Q: What does rVV10 give for a freestanding sheet of Zr3S2Se4 (space group C2/m) (2 layers)?
A: The cleavage energy is 0.4 J/m².

Task: estimate the rVV10 result for a freestanding sheet of platinum telluride (PtTe2) (space group C2/m) (1 layer).
Answer: cleavage energy 0.5 J/m²

Task: estimate the HSE06+D3 result for a freestanding sheet of TaSe2H (space group R3m) (2 layers).
Answer: cleavage energy 0.3 J/m²

Task: estimate the PET-OMAD-S+D3(BJ) (machine-learned potential) result for a freestanding sheet of zirconium selenide (ZrSe2) (space group P63mc) (3 layers).
Answer: cleavage energy 0.7 J/m²

Task: estimate the PET-OMAD-S+D3(BJ) (machine-learned potential) result for a freestanding sheet of tin zinc telluride (SnZnTe2) (space group P63mc) (1 layer).
Answer: cleavage energy 0.6 J/m²

Q: What does r2SCAN+rVV10 give for a freestanding sheet of SnAt2 (space group P63mc) (1 layer)?
A: The cleavage energy is 0.2 J/m².

Q: What does PET-MAD-S 1.6+D3(BJ) (machine-learned potential) give for a freestanding sheet of W2S3Te (space group C2/m) (1 layer)?
A: The cleavage energy is 0.4 J/m².

Task: estimate the rVV10 result for a freestanding sheet of BiSBr (space group P21/m) (3 layers).
Answer: cleavage energy 0.3 J/m²

Task: estimate the rVV10 result for a freestanding sheet of TeAsI (space group P21/m) (4 layers).
Answer: cleavage energy 0.4 J/m²

Q: What does MACE-MPA-0+D3(BJ) (machine-learned potential) give for a freestanding sheet of SbAsO3 (space group P21/c) (3 layers)?
A: The cleavage energy is 0.5 J/m².

Task: estimate the r2SCAN+D3(BJ) result for a freestanding sheet of AlSCl (space group P3m1) (1 layer).
Answer: cleavage energy 0.2 J/m²

Task: estimate the rVV10 result for a sheet of CoAsO4 (space group C2/m) (1 layer).
Answer: cleavage energy 0.4 J/m²

Q: What does HSE06+D3 give for a freestanding sheet of lithium hafnium chloride (Li2HfCl6) (space group R-3) (3 layers)?
A: The cleavage energy is 0.2 J/m².

Q: What does r2SCAN+rVV10 give for a freestanding sheet of LaH2I (space group R-3m) (1 layer)?
A: The cleavage energy is 0.2 J/m².

Task: estimate the r2SCAN+D3(BJ) result for a freestanding sheet of indium gallium selenide (InGaSe2) (space group P3m1) (1 layer).
Answer: cleavage energy 0.3 J/m²

Q: What does r2SCAN+D3(BJ) give for a freestanding sheet of UB2O6 (space group C2/c) (2 layers)?
A: The cleavage energy is 0.4 J/m².

Q: What does r2SCAN+D3(BJ) give for a freestanding sheet of TeSe2 (space group C2/m) (3 layers)?
A: The cleavage energy is 0.4 J/m².

Task: estimate the rVV10 result for a sheet of Mo4ReS8Se2 (space group Cm) (1 layer).
Answer: cleavage energy 0.5 J/m²

Q: What does r2SCAN+D3(BJ) give for a freestanding sheet of PdP2S6 (space group C2) (3 layers)?
A: The cleavage energy is 0.3 J/m².

Q: What does LDA give for a freestanding sheet of Ag2BrCl3 (space group Pm) (2 layers)?
A: The cleavage energy is 0.2 J/m².

Task: estimate the rev-vdW-DF2 result for a freestanding sheet of niobium molybdenum sulfide (NbMoS4) (space group Pmmn) (2 layers).
Answer: cleavage energy 0.4 J/m²

Q: What does rVV10 give for a freestanding sheet of InSb3S6 (space group P21/m) (1 layer)?
A: The cleavage energy is 0.4 J/m².

Q: What does rev-vdW-DF2 give for a freestanding sheet of tolbachite (CuCl2) (space group C2/m) (1 layer)?
A: The cleavage energy is 0.2 J/m².

Q: What does rVV10 give for a freestanding sheet of molybdenum telluride (MoTe2) (space group P-6m2) (1 layer)?
A: The cleavage energy is 0.4 J/m².